We ran DFT-r2SCAN on PbZrO3 in Amm2 and found that its VB1–VB2 splitting is 0.75 eV. We ran DFT-r2SCAN on tetragonal KSrAsO4·8H2O in I4_1md, tetragonal and found that its VB1–VB2 splitting is 0.00 eV. When SrTbAuTe3 in Cmcm is calculated with r²SCAN+rVV10, the VB1–VB2 splitting is 0.04 eV. We ran DFT-r2SCAN on monoclinic F3 I1 Sr2 in C2/m, monoclinic and found that its VB1–VB2 splitting is 0.05 eV. When cubic Ca1 Hf1 O6 Sn1 Sr1 in F-43m, cubic is calculated with DFT-r2SCAN, the VB1–VB2 splitting is 0.00 eV. When ZnMoO4 in C2/m is calculated with DFT-r2SCAN, the VB1–VB2 splitting is 0.00 eV. We ran r²SCAN+rVV10 on BaYAgS3 in C2/m and found that its VB1–VB2 splitting is 0.49 eV. We ran DFT-r2SCAN on monoclinic K1 Nb1 S6 in Cc, monoclinic and found that its VB1–VB2 splitting is 0.04 eV. We ran DFT-r2SCAN on LiSr2CuAs2 in P-6m2 and found that its VB1–VB2 splitting is 0.00 eV. We ran DFT-r2SCAN on monoclinic Au2 B2 S3 Se1 in C2, monoclinic and found that its VB1–VB2 splitting is 0.41 eV. We ran r²SCAN+rVV10 on monoclinic Br2 Cl1 La1 in P2_1/m, monoclinic and found that its VB1–VB2 splitting is 0.06 eV. We ran DFT-r2SCAN on Ca4PrO(BO3)3 in Cm and found that its VB1–VB2 splitting is 0.18 eV. When rhombohedral Li4 O8 Pb3 in R-3m, rhombohedral is calculated with DFT-r2SCAN, the VB1–VB2 splitting is 0.05 eV. When K2ZnCr4O14·2H2O in P-1 is calculated with DFT-r2SCAN, the VB1–VB2 splitting is 0.00 eV. When BaMgCdBr6 in P-31c is calculated with r²SCAN+rVV10, the VB1–VB2 splitting is 0.00 eV. When orthorhombic Ag1 Pd1 Sb1 Se3 in P2_12_12_1, orthorhombic is calculated with r²SCAN+rVV10, the VB1–VB2 splitting is 0.00 eV.